Calculated properties

With r2SCAN, quasi-harmonic to first order, we obtain for ReRuAlSi2 [No. 107] a thermal expansion coefficient along the c axis at 300 K calculated with r2SCAN of 6.7 10⁻⁶/K.